Calculated properties

CN* on NiSi(010) (Ni/Si termination, cell with b < a < c) / optB88-vdW//rev-vdW-DF2 (remark: the same calculation in rev-vdW-DF2 missed its lab check) / energy of formation from CH4(g), NH3(g) and H2(g) 1.97 eV
CH3CHC(O)CHCCC adsorbed on Ir(211) / RPBE//rev-vdW-DF2 (remark: the same calculation in rev-vdW-DF2 missed its lab check) / energy of formation from CH4(g), H2O(g) and H2(g) 9.53 eV